Calculated properties

At the HSE03 level, an ultrathin sheet of ScSbSe2Te shows a calculated direct gap Eg,dir of 0.892 eV.
According to optB88-vdW, an ultrathin sheet of WS2 (two layers, parallel, S over W) has a calculated direct gap Eg,dir of 1.761 eV.
At the hybrid DFT (HSE06) level, an ultrathin sheet of Bi2SeTe2 (two layers, parallel, Te over Se) shows a calculated direct gap Eg,dir of 0.875 eV.
At the PBE+D3(BJ) level, an ultrathin sheet of BiAsSe2Te (two layers, parallel, Te over Bi) shows a calculated direct gap Eg,dir of 0.581 eV.
At the HSE06@PBE level, an ultrathin sheet of ordered In0.5Ga0.5S (two layers, turned 180°, S over a hollow) shows a calculated direct gap Eg,dir of 2.288 eV.
At the DFT-LDA level, an ultrathin sheet of WO2 (two layers, turned 180°, O over O) shows a calculated direct gap Eg,dir of 1.692 eV.
At the HSE06@PBE level, a sheet of ZrSSe shows a calculated direct gap Eg,dir of 2.319 eV.
At the HSE06@PBE level, an ultrathin sheet of ordered In0.5Ga0.5Te (two layers, turned 180°, Te over a hollow) shows a calculated direct gap Eg,dir of 1.363 eV.
At the PBE0@PBE level, an ultrathin sheet of Si3H (two layers, turned 180°, H over H) shows a calculated direct gap Eg,dir of 2.791 eV.
At the r2SCAN+rVV10 level, a sheet of WSTe shows a calculated direct gap Eg,dir of 1.782 eV.
At the GLLB-SC level, an ultrathin sheet of WSSe (two layers, turned 180°, Se over S) shows a calculated direct gap Eg,dir of 1.550 eV.
According to hybrid DFT (HSE06), an ultrathin sheet of PtS2 (two layers, turned 180°, S over a deeper S) has a calculated direct gap Eg,dir of 2.175 eV.
At the hybrid DFT (HSE06) level, a sheet of WTe2 (remark: doubtful: the step to a band edge, which was taken from another method's bands, may not hold here) shows a calculated direct gap Eg,dir of 1.626 eV.
According to DFT (PBEsol), an ultrathin sheet of SnS2 has a calculated direct gap Eg,dir of 1.762 eV.
At the HSE06@PBE level, a sheet of WSeTe (two layers, parallel, Se over W) shows a calculated direct gap Eg,dir of 1.497 eV.
At the hybrid DFT (HSE06) level, an ultrathin sheet of Zn2PBr (two layers, parallel, Br over Zn) shows a calculated direct gap Eg,dir of 0.949 eV.